First-principles data

formula, space group, case, theory, remark, result
Cs₂AgPBr₆, No. 123, fixed Cs₂AuPBr₆ cell, DFT-r2SCAN, -, mean NN distance 2.840 Å; average Ag-site bond length (4 nearest neighbors) 2.640 Å
CsTlIF₂, No. 44, -, DFT-PBEsol, doubtful, effective mass of electrons 0.76 mₑ
In₈PAs₇, No. 121, under 2 GPa, DFT-PBEsol, -, lattice parameter a 6.003 Å; cell parameter along the c axis 23.97 Å; ρ_calc 5.667 g/cc; mean NN distance 2.584 Å; shortest P–neighbor distance in the first coordination shell 2.538 Å; longest P–neighbour distance in the first coordination sphere 2.538 Å
CrSi₂, No. 181, uniaxially strained by -1.2% along [0001], DFT-PBEsol, -, minimum optical phonon frequency ω_min at the Γ point (imaginary modes negative) 205.4 1/cm
Mo₃Ru₃P₂, No. 6, under 2 GPa, DFT-PBEsol, -, electronic DOS in a window of about ±0.2 eV centered on the Fermi energy 0.721 states/eV per atom
Ir₂PtNiSi₄, No. 6, "biaxial ε_∥ = +2.4%, (100) plane", DFT-PBEsol, -, electronic DOS in a window of about ±0.2 eV centered on the Fermi energy 0.172 states/eV per atom; strain-induced change in total energy 18.17 meV/atom; half-trace of the in-plane stress tensor (compression negative) 8.510 GPa
BaPCl, No. 9, -, HSE06@PBE, -, calculated band gap 1.69 eV
Heusler LiIrGa₂, -, -, PBE+SOC, -, electronic DOS in a window of about ±0.2 eV centered on the Fermi energy 0.420 states/eV per atom; average v_F 7.240 10⁵ m/s
Ni₂PI, No. 31, -, DFT-PBE, -, volume per atom 18.7 Å^3/atom
Ge₂SeTe, No. 166, under 0.5 GPa, PET-OMAD-S (machine-learned potential), -, volume per atom 23.4 Å^3/atom
IrCo₂Pt, No. 12, "biaxial ε_∥ = -1%, (001) plane", PET-OMat-S (machine-learned potential), -, volume per atom 13.1 Å^3/atom
In₃Sb₃P₄As₂, No. 8, -, PET-OMAD-S (machine-learned potential), -, ΔH_f 0.13 eV per atom
HfMo₃S₈, No. 187, fixed TiMo₃S₈ cell, DFT (LDA), -, electronic DOS in a window of about ±0.4 eV centered on the Fermi energy 0.117 states/eV per atom
rock-salt AgCl, No. 225, "biaxial ε_∥ = +1%, (001) plane", PET-MAD-S 1.6 (machine-learned potential), -, strain-induced change in total energy 0.794 meV/atom; half-trace of the in-plane stress tensor (compression negative) 0.568 GPa
NbTiCSi, P4/mmm, at 1.5 GPa, DFT-PBE, -, electronic DOS in a window of about ±0.2 eV centered on the Fermi energy 0.445 states/eV per atom; average v_F 4.862 10⁵ m/s
Sr₂HfZrO₆, No. 123, -, LAK, doubtful, directionally averaged hole effective mass (harmonic mean) 1.272 mₑ